{"compound": "H4MnS2Cl2", "space_group": "C2/m", "method": "rev-vdW-DF2", "magnetic moment per atom [μB/atom]": 0.56}
{"compound": "Fe5Si", "space_group": "Cmmm", "system": "(010) surface, 5.9 Å film", "method": "PBEsol", "N(E) within ~0.2 eV of E_F [states/eV per atom]": 1.085, "spin polarization P close to the Fermi level [%]": -4.06, "maximum local spin moment [μB]": 2.320}
{"compound": "Hf3NiGe2", "space_group": "Pnma", "system": "(100) surface, 10.6 Å film", "method": "vdW-DF3-opt2", "N(E) within ~0.2 eV of E_F [states/eV per atom]": 0.686}
{"compound": "Ti6CoCu (100)", "space_group": "I4/mmm", "system": "thickness t = 10.5 Å", "method": "HSE06", "work function [eV]": 3.82}
{"compound": "Ru2Ni3Cu2", "space_group": "R3m", "method": "PBEsol", "remark": "without LO-TO splitting", "highest Γ-point phonon frequency [cm⁻¹]": 291}
{"compound": "Y3PdCu2 (110)", "space_group": "P4/mmm", "system": "thickness t = 4.9 Å", "method": "PBEsol", "γ_surf [J/m²]": 1.11}
{"compound": "SrIr2Si2", "space_group": "I4/mmm", "system": "neutral Ir-on-Si antisite, 45-atom cell, from the pure elements", "method": "r2SCAN", "defect formation enthalpy ΔH_f [eV]": 2.45}
{"compound": "La2Cu3AuAs4", "space_group": "C222", "system": "manganese incorporated on the copper sublattice (4-fold site), 1 in every 9 substituted", "method": "r²SCAN+rVV10", "N(E) within ~0.4 eV of E_F [states/eV per atom]": 0.278, "spin polarization P close to the Fermi level [%]": -21.59, "net spin magnetic moment per cell [μB]": 4.427, "maximum local spin moment [μB]": 4.087}
{"compound": "Hf4AuZnN2 (11-20)", "space_group": "P-6m2", "system": "thickness t = 6.4 Å", "method": "r2SCAN", "work function [eV]": 3.35}
{"compound": "3R-copper indium oxide", "system": "gold incorporated on the indium sublattice, 1 in every 7 substituted", "method": "PBEsol+SOC", "net spin magnetic moment per cell [μB]": 1.94, "maximum local spin moment [μB]": 0.669, "max. abs. orbital moment on a single atom [μB]": 0.278}
{"compound": "CoAsO4", "space_group": "Pnc2", "method": "HSE06", "calculated largest gap near E_F [eV]": 3.300, "calculated energy gap between occupied and unoccupied states [eV]": 3.300}
{"compound": "Zr2Ru3PdSi3", "space_group": "Amm2", "system": "(110) surface, 7.1 Å film", "method": "PBEsol", "γ_surf [J/m²]": 2.27}
{"compound": "PtAl4Ge", "space_group": "P4/mmm", "method": "PBEsol", "mean atomic volume [A^3/atom]": 17.7}
{"compound": "lead diselenide (100)", "space_group": "I4/mcm", "system": "thickness t = 12.8 Å", "method": "PBEsol", "E_vac − E_VBM [eV]": 4.73}
{"compound": "WS2", "space_group": "Pmn21", "method": "PET-MAD-S 1.6 (machine-learned potential)", "remark": "doubtful: it includes the strain energy of another functional's geometry", "formation energy per atom [eV atom⁻¹]": -0.80, "observed": "WS2 (hexagonal, P63/mmc): formation enthalpy = -259.4 kJ/mol (298 K)"}
{"compound": "SrCrNiP2 (100)", "space_group": "I-4m2", "system": "thickness t = 7.6 Å", "method": "PBEsol", "remark": "doubtful", "work function [eV]": 3.97}
{"compound": "CoAgAl2", "space_group": "P-3m1", "system": "(10-10) surface, 9.8 Å film", "method": "GAM", "N(E) within ~0.2 eV of E_F [states/eV per atom]": 0.635, "spin polarization P close to the Fermi level [%]": -41.79, "maximum local spin moment [μB]": 1.409}
{"compound": "KAuTe2 (100)", "space_group": "P4/mbm", "system": "thickness t = 4.0 Å", "method": "WC", "E_vac − E_VBM [eV]": 4.95}
{"compound": "GdMnGe2O7", "space_group": "Cmme", "system": "S substituting for O (next to 2 Ge), 1 in 28", "method": "r2SCAN", "remark": "doubtful: the cell isn't fully relaxed", "calculated largest gap near E_F [eV]": 0.904, "calculated energy gap between occupied and unoccupied states [eV]": 0.904}
{"compound": "copper aluminium ditelluride", "space_group": "I-42d", "system": "chromium incorporated on the copper sublattice, 1 in every 8 substituted", "method": "PBEsol", "net spin magnetic moment per cell [μB]": 4.999, "maximum local spin moment [μB]": 3.883}
{"compound": "Cu3AgAl4O8", "space_group": "R-3m", "method": "PBEsol", "low-frequency dielectric constant": 10.0}
{"compound": "Ba3InSe4Cl", "space_group": "I4/mcm", "system": "neutral indium vacancy, 36-atom supercell", "method": "r2SCAN", "calculated largest gap near E_F [eV]": 0.860, "calculated energy gap between occupied and unoccupied states [eV]": 0.860}
{"compound": "Nb3MoN4", "space_group": "Amm2", "system": "carbon incorporated on the nitrogen sublattice (next to 1 Mo and 5 Nb), 12.5% C-doped", "method": "AM05", "N(E) within ~0.4 eV of E_F [states/eV per atom]": 0.157}
{"compound": "Y4ScP5", "space_group": "I4/m", "system": "neutral phosphorus vacancy (next to 2 Sc and 4 Y), pure-element reservoirs, 30-atom supercell", "method": "PET-OMat-S (machine-learned potential)", "defect formation enthalpy ΔH_f [eV]": 2.62}
{"compound": "ordered SrMg0.5Zn0.5 (11-20)", "space_group": "R3m", "system": "thickness t = 4.7 Å", "method": "HSE06", "work function [eV]": 2.66}
{"compound": "SrRh2Zn2", "space_group": "I4/mmm", "method": "r²SCAN+D3(BJ)-ATM", "formation energy per atom [eV atom⁻¹]": -0.34}
{"compound": "HfTa7C8", "space_group": "P2/m", "method": "HSEsol", "N(E) within ~0.4 eV of E_F [states/eV per atom]": 0.253}
{"compound": "CdHg2S3", "space_group": "I-4m2", "method": "mBEEF", "calculated largest gap near E_F [eV]": 0.498, "calculated energy gap between occupied and unoccupied states [eV]": 0.498}
{"compound": "potassium hexachloromanganate(II)", "space_group": "Im-3m", "method": "DD-r²SCANH", "calculated largest gap near E_F [eV]": 7.070, "calculated energy gap between occupied and unoccupied states [eV]": 7.070, "maximum local spin moment [μB]": 4.688}
{"compound": "BaAl2Sn2", "space_group": "P4/nmm", "system": "neutral Ba vacancy, 30-atom cell, from the pure elements", "method": "r2SCAN", "defect formation enthalpy ΔH_f [eV]": 2.71}
{"compound": "Al3PAs2", "space_group": "P63mc", "system": "(10-10) surface, 10.3 Å film", "method": "HSEsol", "calculated minimum direct band gap [eV]": 2.322}
{"compound": "Hf3TaNb2C6", "space_group": "C2/m", "method": "r²SCAN+SOC", "remark": "doubtful: it includes the strain energy of another functional's geometry", "formation energy per atom [eV atom⁻¹]": -0.95}